Simulation summary

1. TaNbS4 (R3m): optB86b-vdW cell volume per atom 19.1 Å^3/atom
2. AgAlTiS4 (C2, no. 5): PET-OMAD-S (machine-learned potential) (remark: without LO-TO splitting) maximum zone-center phonon frequency (no LO-TO splitting) 483 cm^-1
3. Rh2CuAl3 (P4/mmm): r2SCAN E_form -0.87 eV/atom
4. NaCa4Ta3O12 (Im-3m): PBEsol calculated direct band gap 2.992 eV
5. cobalt zirconium hexafluoride (I4/m, no. 87): PBEsol total magnetic moment per atom 0.38 μB per atom
6. CaIn2Te4 (I422, no. 97): PET-OMAD-S (machine-learned potential) cell volume per atom 32.5 Å^3/atom
7. KYbBr3 (Pm-3m), +0.75% biaxial strain in the (111) plane: PBEsol (remark: 4f levels left out) calculated VBM–CBM gap 3.86 eV
8. TaNbTe8 (P422, no. 89): r2SCAN calculated VBM–CBM gap 0.00 eV
9. NaLiZnO2 (P3m1, no. 156), -3.6% uniaxial strain along [0001]: LDA conduction-band effective mass 0.29 m₀
10. AuP3O8 (C2/m, no. 12): AM05 E_form -1.67 eV/atom
11. C2N4O4Se3 (C2/c, no. 15), on the lattice of C2N4O4S3: r2SCAN+D3(BJ)-ATM conduction-band effective mass 1.92 m₀
12. Ta3WB3 (R3m, no. 160), at 12 GPa: optB88-vdW mean density of states in a window of roughly ±0.2 eV centred on EF 0.417 states/eV per atom
13. SO3 (P21/c), +6.75% shear strain between [001] and [010]: r2SCAN+D4 hole effective mass (harmonic mean over directions) 3.705 m₀, median photon energy hν for optical transitions 11.61 eV
14. TiFe3PtNi (Amm2): vdW-DF2 (remark: doubtful) mean density of states in a window of roughly ±0.2 eV centred on EF 0.645 states/eV per atom, degree of spin polarisation around EF -22.76 %, largest local magnetic moment (spin contribution) 2.404 μB
15. Ir5Ni2 (I4/mmm, no. 139), at 2 GPa: PBEsol mean density of states in a window of roughly ±0.2 eV centred on EF 1.161 states/eV per atom
16. Zr5Cd2C3 (R-3m, no. 166): PET-MAD-S 1.6 (machine-learned potential) E_form -0.75 eV/atom